| formula | symmetry | case | functional | mean outward relaxation of the nearest neighbours around the defect [Å] | largest host-atom relaxation distance [Å] |
|---|---|---|---|---|---|
| tetragonal EuRu$_2$P$_2$ | No. 139 | neutral point defect P$_{Ru}$, 25 atoms per supercell | PBEsol | 0.120 | 0.455 |